formula & system & method & remark & result \\
\hline
C vacancy with added 3 H near the interface of nitrided SiO2 on the polar faces of 4H-SiC & 3.8 Å into the 4H-SiC from interface 1, the Si face, (0001), of 4H-SiC against nitrided SiO2 & HSE06 & one site in one model; not checked against measurements & binding energy (positive if bound) relative to 3 free H atoms (charge +2 before and after) 5.06 eV; binding energy (positive if bound) relative to 3 free H atoms (charge +1 before and after) 7.40 eV; binding energy (positive if bound) relative to 3 free H atoms (charge 0 before and after) 6.94 eV; binding energy (positive if bound) relative to 3 free H atoms (charge -1 before and after) 7.07 eV; binding energy (positive if bound) relative to 3 free H atoms (Fermi level at the VBM of 4H-SiC) 6.17 eV; binding energy (positive if bound) relative to 3 free H atoms (Fermi level at mid-gap of 4H-SiC) 7.40 eV \\
a Si vacancy with added 3 H near the interface of HfO2 on Si(001) & 3.1 Å into the Si from interface 1, the upper (001) face of Si against HfO2 & r2SCAN & one site in one model; includes a wider rearrangement of the stack; the carrier is trapped on other atoms nearby; not checked against measurements & binding energy (positive if bound) relative to 3 free H atoms (charge +1 before and after) 8.34 eV \\